YIrSi (Pnma) by DFT-r2SCAN -> ΔHf -1.14 eV per atom
MnSc2O4 (Fd-3m) by DFT-HSE06 -> ΔHf -3.22 eV per atom
Ir4Si5 (P2_1/m) by DFT-r2SCAN -> ΔHf -0.72 eV per atom
BaCd (Pm-3m) by DFT-r2SCAN -> ΔHf -0.34 eV per atom
Ni4Ir (I4/m) by DFT-r2SCAN -> ΔHf 0.01 eV per atom
delafossite AgAlO2 (R-3m) by DFT-r2SCAN -> ΔHf -2.19 eV per atom
Pb4SeS3 (R-3m) by r2SCAN+rVV10 -> ΔHf -0.67 eV per atom
Pt2S3 (R-3m) by optB86b-vdW -> ΔHf -0.37 eV per atom
RbInTe2 (I4/mcm) by r2SCAN+rVV10 -> ΔHf -0.90 eV per atom
Zn2PI (I-42d) by DFT-r2SCAN -> ΔHf -0.46 eV per atom
Na6Ca3U2O12 (C2) by DFT-r2SCAN -> ΔHf -2.78 eV per atom
Mn4Fe2Ga3 (C2/m) by DFT-r2SCAN -> ΔHf -0.12 eV per atom
Ni5Si2 (Cccm) by DFT-r2SCAN -> ΔHf -0.43 eV per atom; vs measured: Ni5Si2 (P321): formation enthalpy = -302 kJ/mol (298 K)
Zr2Mo2C3 (R-3m) by DFT-r2SCAN -> ΔHf -0.56 eV per atom
AlSiO3 (P-31m) by PBE0 -> ΔHf -2.83 eV per atom
InSiTe3 (R-3) by rev-vdW-DF2 -> ΔHf -0.19 eV per atom
ilmenite CdSnO3 (R-3) by DFT-r2SCAN -> ΔHf -1.64 eV per atom
Sc4Pt7Ge6 (Im-3m) by DFT-r2SCAN -> ΔHf -0.94 eV per atom
TlAgCdTe3 (Cm) by r2SCAN+rVV10 -> ΔHf -0.24 eV per atom
MgPtBi (F-43m) by DFT-r2SCAN -> ΔHf -0.60 eV per atom
Ti3Mn2Hg (P4/mmm) by DFT-r2SCAN -> ΔHf -0.13 eV per atom
Cd3In2Se6 (R3) by r2SCAN+rVV10 -> ΔHf -0.70 eV per atom
ScMg2Zn (I4/mmm) by DFT-r2SCAN -> ΔHf -0.20 eV per atom
K6Na2MnMo6O24·12H2O (R-3m) by r2SCAN+U+rVV10 -> ΔHf -1.62 eV per atom